Computed values

Al$_{3}$PSb$_{2}$ [I$\bar{4}$m2] (ε$_{biax}$ = +0.5% in the (110) plane) was studied in vdW-DF-C09, where its calculated band gap equals 0.87 eV.

Within GW (G₀W₀@HSE06), Ag$_{2}$ICl [P4/mmm] is found to have a calculated band gap of 2.14 eV.

Within GW (G₀W₀@r2SCAN), AlSiCN [P3m1] (P = 2 GPa) is found to have a calculated band gap of 4.74 eV.

Within rev-vdW-DF2, PbSn5Se6 [C2/m] (+3.6% shear strain between [001] and [010]) is found to have a calculated band gap of 0.00 eV.